Simulation summary

Within DFT-r2SCAN, tetragonal NiPd₅Cu₄ (P4/mmm) is found to have a resistivity × MFP, worst axis of 16.7 ×10⁻¹⁶ Ω m².

orthorhombic NbRuPt (Cmcm) was studied in DFT-r2SCAN, where its atomic volume equals 15.5 Å3/atom.

hexagonal Hf₆FeSn₂ (P6̄2m) was studied in DFT-r2SCAN, where its magnetic moment per atom equals 0.10 μB/atom.

Within DFT-r2SCAN, La3RhPd2Sn3 (P-62m) is found to have an E_form of -0.99 eV per atom.

tetragonal CoPd₄Zn₅ (P4/mmm) was studied in DFT-r2SCAN, where its PDOS(E_F) of cobalt 3d orbitals per eV per atom of Co equals 0.54, its PDOS(E_F) of palladium 4d orbitals per eV per atom of Pd equals 0.21 and its PDOS(E_F) of zinc 3d orbitals per eV per atom of Zn equals 0.008.

Within DFT-HSE06, monoclinic AgNbCl₆ (C2/m) is found to have a calculated lowest direct bandgap of 2.22 eV and a calculated band gap with SOC of 2.20 eV.

Within DFT-r2SCAN, orthorhombic TiBiSb (Fmmm) is found to have an E_form of -0.28 eV per atom.

Within DFT-r2SCAN, orthorhombic BaRhZn₂ (Cmcm) is found to have an electric field gradient V_zz at Zn of 6.85 ×10²¹ V/m², an EFG asymmetry (Zn) of 0.10, an abs(C_Q) for Zn of 20.2 MHz and a highest-frequency Zn NQR line of 6.05 MHz.

orthorhombic Rb₃TcO₃ (Cmcm) was studied in DFT-r2SCAN, where its electron effective mass equals 47.00 m0.

Within DFT-HSE06, orthorhombic CsCdHSe₂ (Cmme) is found to have a calculated lowest direct bandgap of 3.02 eV and a calculated band gap with SOC of 2.91 eV.

Within DFT-r2SCAN, tetragonal HfCo₅Al₄ (P4/mmm) is found to have a calculated band gap with SOC of 0.00 eV.

triclinic DyPSeS₃ (P1̄) was studied in r2SCAN+rVV10 (remark: 4f levels left out), where its calculated electronic band gap equals 2.04 eV.

Within r2SCAN+rVV10, Tl3PO3S (P63) is found to have an abs(C_Q) for O of 4.50 MHz, a highest-frequency O NQR line of 1.28 MHz, an electric field gradient V_zz at S of 12.9 ×10²¹ V/m², an EFG asymmetry (S) of 0.00, an abs(C_Q) for S of 21.6 MHz and a highest-frequency S NQR line of 10.8 MHz.

monoclinic Tl₂Sn₃Te₄ (C2/m) was studied in r2SCAN+rVV10, where its ε_1 at 633 nm equals 15 and its optical dielectric constant (imaginary part, 633 nm) equals 38.

Within r2SCAN+U, triclinic Mn₃(P₂O₇)₂ (P1̄) is found to have a second-order elastic constant C11 of 120 GPa, a second-order elastic constant C12 of 46.7 GPa, a second-order elastic constant C13 of 39.4 GPa, a second-order elastic constant C22 of 60.1 GPa, a second-order elastic constant C23 of 29.4 GPa and a second-order elastic constant C33 of 103 GPa.

Within r2SCAN+rVV10, the 99Ru Mössbauer parameters of rhombohedral Y₇RuI₁₂ (R3̄) is found to have a Ru isomer shift δ (vs. Ru metal) of 0.51 mm/s, a signed quadrupole coupling constant (QCC) of Ru of 1.04 mm/s, an electric field gradient V_zz at Ru of 13.4 ×10²¹ V/m² and an EFG asymmetry (Ru) of 0.00.

monoclinic Cu₃Ag₂Au₄ (C2/m) was studied in DFT-r2SCAN, where its interband part of Im ε(ω) at a photon energy of 3 eV equals 6.5 and its interband part of Im ε(ω) at a photon energy of 5 eV equals 4.6.

Within r2SCAN shifted to the HSE06 gap, triclinic BaCu(SeO₄)₂ (P1̄) is found to have a 589 nm refractive index for polarization 44° off the c-axis of 1.73, a 589 nm refractive index for polarization 48° off the c-axis of 1.78 and a refractive index at 589 nm in a direction 18° from the a axis of 1.81.

Within DFT-r2SCAN, rhombohedral Ra₃SrZn₂W₂O₁₂ (R3m) is found to have an E_form of -2.62 eV per atom.

monoclinic CsTlCrO₄ (P2₁/m) was studied in DFT-r2SCAN, where its E above hull equals 6 meV/atom, its cohesive energy per atom equals 4.37 eV per atom, its crystallographic density D_x equals 5.47 g/cc and its spin-orbit-corrected formation energy per atom equals -1.824 eV per atom.

orthorhombic TaFeNiPt (Pmmm) was studied in DFT-r2SCAN, where its calculated electronic band gap equals 0.00 eV.

monoclinic BaScBSe₄ (P2₁/m) was studied in r2SCAN shifted to the HSE06 gap, where its static refractive index n(0) equals 2.58, its clamped-ion dielectric permittivity ε(∞) equals 6.66, its index of refraction at 589 nm equals 2.84, its optical birefringence (λ → ∞) equals 0.106, its Δn(589 nm) equals 0.201 and its direct absorption onset at α = 1 μm⁻¹ equals 2.30 eV.

Within DFT-r2SCAN, inverse Heusler Fe₂MnGa is found to have a wavelength of the dip in reflectivity of 630 nm and a minimum reflectance of the dip of 48 %.

Within DFT-r2SCAN, rhombohedral SrLa₂Y (R3̄m) is found to have a crystallographic density D_x of 4.65 g/cc.

Within DFT-r2SCAN, tetragonal Nb₂MoRh (P4/mmm) is found to have a hyperbolic window width of 0.00 eV and a mean interband ε″ (800–2500 nm) of 44.

orthorhombic Gd₃MoO₇ (Pnma) was studied in r2SCAN+U, where its fully spin-polarised energy range at the top of the valence band equals 1.20 eV and its width of the fully spin-polarized energy window above the CBM equals 0.41 eV.

Within DFT-r2SCAN, SrAl8 (I4/mmm) is found to have a mean Bader basin volume V_Bader of Sr of 17.8 Å³ and a mean Bader basin volume V_Bader of Al of 19.3 Å³.

Within DFT-HSE06, triclinic AgMnF₆ (P1̄) is found to have a size of the largest magnetic moment inside any manganese atomic sphere of 2.49 μB and a size of the largest magnetic moment inside any silver atomic sphere of 0.66 μB.

Cu2HgGeTe2Se2 (Fmm2) was studied in r2SCAN+rVV10, where its absorptance averaged over the solar spectrum in the opaque limit equals 65 %, its daylight transmittance of a 10 nm film equals 47 %, its hyperbolic window width equals 0.00 eV and its mean interband ε″ (800–2500 nm) equals 7.7.

Within DFT-r2SCAN, rhombohedral silver aluminium sulfide (R3̄m) is found to have a splitting of the top two valence bands of 0.00 eV.

Within r2SCAN+U, orthorhombic CrIrO₄ (Cmmm) is found to have a Fermi-level density of states of 0.36 per eV per atom.

Tl2Pu2HfSe6 (C2/m) was studied in r2SCAN+rVV10, where its electron effective mass equals 7.10 m0.